Simulation summary

compound & space group & system & method & remark & result & measured \\
\hline
antifluorite dimagnesium germanide & Fm-3m & Ga on the Mg site (GaMg), 1 out of 32 & PBEsol & doubtful & net spin moment of the cell 0.172 μB; largest spin moment on one atom 0.001 μB & - \\
orthorhombic Zn4HgS4Se(010) slab & Imm2 & slab thickness = 7.8 Å & HSE06 & - & calculated band gap 2.4 eV & - \\
tetragonal Ir3Si & I4/mcm & Zn on the Si site (ZnSi), 1 out of 8 & optB88-vdW & doubtful: it includes the strain energy of another functional's geometry & substitution energy 1.7 eV & - \\
cubic Laves phase Al2Pu & - & neutral Pu vacancy (VPu), Pu-rich environment, 24 atoms per supercell & TM & doubtful: the cell isn't fully relaxed & formation energy 3.4 eV & - \\
orthorhombic LaBaSi2(100) slab & Cmcm & slab thickness = 6.8 Å & r2SCAN+rVV10 & - & work function 3.1 eV & - \\
rhombohedral magnesium selenide (MgSe) & R3m & I on the Se site (ISe) (site 3 of 3), 1 out of 12 & HSE06 & - & calculated widest gap near the Fermi level 2.315 eV; calculated gap between filled and empty levels 0.386 eV; net spin moment of the cell 0.999 μB; largest spin moment on one atom 0.028 μB & undoped MgSe (zinc blende, F-43m): band gap = 4.05 eV (300 K) \\
orthorhombic InCaSrN & Cmcm & - & r2SCAN+SOC & - & density of states within about 0.4 eV of the Fermi level 0.310 states/eV per atom & - \\
GdRu2B2 & Fddd & (001) surface, 7.3 Å film & PBEsol & - & work function 3.7 eV & - \\
monoclinic FeTeO3F(001) slab & P21/c & slab thickness = 18.5 Å & r2SCAN+rVV10 & not the ground state & ionization potential 5.9 eV & - \\
LuHCl & - & neutral Cl vacancy (VCl) in a sheet, calculated in a cell of 24 atoms & HSE06 & doubtful & work function 3.9 eV & - \\
BaCdAsF & P4/nmm & (100) surface, 6.6 Å film & LDA & - & ionization potential 3.8 eV & - \\
hexagonal Ga3Rh2RuSc3(10-10) slab & P-62m & slab thickness = 6.3 Å & r2SCAN+SOC & - & work function 3.8 eV & - \\